Calculated properties

OH-terminated α-cristobalite SiO$_2$(101) with 4.9 single Si-OH groups per nm², band of the Mo-O stretch of O bonded to Mo (one mode per cell) at the reacting site before the step O-MoOCl3* + H2O → O-MoOCl2(OH)* + HCl (earlier: MoOCl4 binds at O-H and loses Cl as HCl), cell area 1.6 nm² | rev-vdW-DF2 (remark: not checked against measurements) | infrared intensity (per cell, field normal to the surface) 9.3 km/mol